First-principles data

Compound & Space group & Theory & Volume [Å³ per atom] \\
\hline
TiSi4C5 & I-4m2 & PET-MAD-S 1.6+D3(BJ) (machine-learned potential) & 10.8 \\
LiBaAlBi$_{2}$ & I$\bar{4}$m2 & DFT-LDA & 28.2 \\